First-principles data

P212121 BaSiO3(001) on Fm-3m CaF2(110) by r2SCAN+rVV10 → separation work 0.998 J/m^2, minimum interfacial distance 2.23 angstrom, interface dipole (ID) 0.253 eV
monoclinic molybdenum dioxide (10-1)/dicobalt silicide (001) by r2SCAN+rVV10 → separation work 2.11 J/m^2, minimum interfacial distance 1.74 angstrom, ΔΦ (MoO2 relative to Co2Si) 1.35 eV
TiN(001) on Mo2N(100) (anti-anatase structure) by r2SCAN+rVV10 → metal–substrate distance 2.13 angstrom
Fm-3m Xe(100) on P4/nmm AcOBr(001) by r2SCAN+rVV10 → separation work 0.220 J/m^2, minimum interfacial distance 4.09 angstrom, interface dipole (ID) -0.484 eV
F-43m AlP(110) on R-3c AlF3(10-14) by r2SCAN+rVV10 with HSE06 band edges → valence band offset ΔE_v (positive if lower in AlF3) 6.20 eV, conduction band offset ΔE_c (positive if lower in AlF3) -2.28 eV
magnesium oxide (100)/copper aluminum ditelluride (001) by r2SCAN+rVV10 → separation work 0.208 J/m^2, minimum interfacial distance 3.10 angstrom, interface dipole (ID) -0.230 eV
I4/mcm Ir3Si(001) on P-3m1 La2O3(01-11) by r2SCAN+rVV10 (remark: this method failed a lab check: work of separation) → separation work 1.54 J/m^2
Pnnm In4Te3(010) on F-43m BP(110) by r2SCAN+rVV10 with HSE06 band edges → valence band offset ΔE_v (positive if lower in BP) 0.253 eV, conduction band offset ΔE_c (positive if lower in BP) -1.23 eV
Mo(110) on KCl(001) (rock salt structure) by r2SCAN+rVV10 (remark: this method failed a lab check: a work of adhesion's change between two substrates) → ideal work of separation (W_sep) 0.450 J/m^2, work of adhesion (lesser of the work of separation and twice the metal surface energy) 0.452 J/m^2, Young contact angle θ_Y 150 degrees
cubic lanthanum oxide (110)/orthorhombic calcium stannate (001) by r2SCAN+rVV10 → separation work 1.82 J/m^2, minimum interfacial distance 2.07 angstrom, interface dipole (ID) -2.07 eV
P63/m Ba4Ta2O9(0001) on I-42d CuInSe2(103) by r2SCAN+rVV10 → separation work 0.903 J/m^2, minimum interfacial distance 2.09 angstrom, interface dipole (ID) -3.43 eV
monolayer Bi2Te3 on TiN(110) by r2SCAN+rVV10 → unrelaxed separation energy per unit area 1.36 J/m^2, interlayer spacing at the contact 2.52 angstrom, work function Φ of the contact 3.10 eV, vacuum level with the sheet relative to that without it 1.14 eV
zirconium disulfide (0001)/hexagonal molybdenum ditelluride (0001) heterointerface, coincidence cell 2 by r2SCAN+rVV10 with HSE06 band edges → valence band offset ΔE_v (positive if lower in MoTe2) -0.753 eV, conduction band offset ΔE_c (positive if lower in MoTe2) -0.291 eV
cubic cadmium selenide (100)/silicon (100) by r2SCAN+rVV10 → minimum interfacial distance 2.27 angstrom, interface dipole (ID) 0.513 eV
magnesium selenide (100)/germanium (110), coincidence cell 4 by r2SCAN+rVV10 → separation work 0.479 J/m^2, minimum interfacial distance 2.51 angstrom, interface dipole (ID) -1.39 eV
Fm-3m SrO(100) on P42/nmc HfO2(100), fit 3 by r2SCAN+rVV10 with HSE06 band edges → valence band offset ΔE_v (positive if lower in HfO2) 0.384 eV, conduction band offset ΔE_c (positive if lower in HfO2) -1.15 eV